Computed values

At the r²SCAN+U level, CoP4O11 (P21/c) shows a crystallographic density Dx of 2.84 g/cm3.